With r²SCAN+rVV10, we obtain for Ba2AuZrS5 (Cmc21) a mean Bader effective charge Q_B of Ba of 1.47 e, a mean Bader effective charge Q_B of Au of 0.17 e, a mean Bader effective charge Q_B of Zr of 2.20 e and a mean Bader effective charge Q_B of S of -1.06 e.

With r2SCAN, we obtain for Na8 O6 Pb1 (R-3) a ⟨V_Bader⟩(Na) of 8.6 Å³, a ⟨V_Bader⟩(Pb) of 15.2 Å³ and a ⟨V_Bader⟩(O) of 18.9 Å³.